Within r²SCAN+rVV10, ThS<sub>2</sub>I<sub>2</sub> (C2/m, no. 12) is found to have a ΔE<sub>f</sub> of -1.40 eV/atom.
ScF3 (Pm-3m) was studied in r²SCAN, where its G equals 44 GPa and its elastic modulus equals 115 GPa.
SiBN<sub>2</sub>H (P2<sub>1</sub>, no. 4) was studied in HSE, where its computed minimum vertical gap between the valence and conduction bands equals 5.84 eV.
Mg<sub>4</sub>Zr<sub>5</sub>Zn (P4/mmm, no. 123) was studied in r²SCAN, where its ΔE<sub>f</sub> equals -0.06 eV/atom.